Simulation summary

Calculations on a 5-layer stack of WS2 in AbA CaC AcA CaC AcA stacking (stacking listed bottom to top, anions in uppercase) with DFT-LDA (remark: not checked against measurements) yield an avg. ESP at layer 2 atoms minus avg. ESP at layer 1 atoms (bottom-up numbering) of 89.4 mV, an avg. ESP at layer 3 atoms minus avg. ESP at layer 2 atoms (bottom-up numbering) of -0.3 mV, an avg. ESP at layer 4 atoms minus avg. ESP at layer 3 atoms (bottom-up numbering) of 0.1 mV and an avg. ESP at layer 5 atoms minus avg. ESP at layer 4 atoms (bottom-up numbering) of -11.9 mV.
With rev-vdW-DF2 with spin-orbit coupling, we obtain for a 5-layer stack of BN in Ab Ca Ac Cb Bc stacking (sites lettered from the bottom, anions in capitals) (remark: not checked against measurements) an avg. ESP at layer 2 atoms minus avg. ESP at layer 1 atoms (bottom-up numbering) of -105.0 mV, an avg. ESP at layer 3 atoms minus avg. ESP at layer 2 atoms (bottom-up numbering) of 1.4 mV, an avg. ESP at layer 4 atoms minus avg. ESP at layer 3 atoms (bottom-up numbering) of 135.0 mV and an avg. ESP at layer 5 atoms minus avg. ESP at layer 4 atoms (bottom-up numbering) of -24.3 mV.
Calculations on a 4-layer MoS2 slab with the stacking sequence AbA BcB CbC BaB (stacking listed bottom to top, anions in uppercase) with rev-vdW-DF2 with spin-orbit coupling (remark: not checked against measurements) yield an avg. ESP at layer 2 atoms minus avg. ESP at layer 1 atoms (bottom-up numbering) of -53.0 mV, an avg. ESP at layer 3 atoms minus avg. ESP at layer 2 atoms (bottom-up numbering) of -1.4 mV and an avg. ESP at layer 4 atoms minus avg. ESP at layer 3 atoms (bottom-up numbering) of -69.8 mV.
With HSE06 on r2SCAN+rVV10 geometries, we obtain for a 7-layer stack of WSe2 in AbA BcB CaC AbA BcB CaC AbA stacking (sites lettered from the bottom, anions in capitals) (remark: not checked against measurements) an avg. ESP at layer 2 atoms minus avg. ESP at layer 1 atoms (bottom-up numbering) of -37.4 mV, an avg. ESP at layer 3 atoms minus avg. ESP at layer 2 atoms (bottom-up numbering) of -46.3 mV, an avg. ESP at layer 4 atoms minus avg. ESP at layer 3 atoms (bottom-up numbering) of -46.7 mV, an avg. ESP at layer 5 atoms minus avg. ESP at layer 4 atoms (bottom-up numbering) of -46.9 mV, an avg. ESP at layer 6 atoms minus avg. ESP at layer 5 atoms (bottom-up numbering) of -46.8 mV and an avg. ESP at layer 7 atoms minus avg. ESP at layer 6 atoms (bottom-up numbering) of -52.5 mV.